MnTiAsBi in P3m1 by MACE-MPA-0 (machine-learned potential) => volume per atom 20.1 Å³ per atom
CrNbSe4 in P-6m2 by LDA (VWN) (remark: doubtful) => density of electronic states g(E) within roughly 0.2 eV on either side of the Fermi level 0.515 states/eV per atom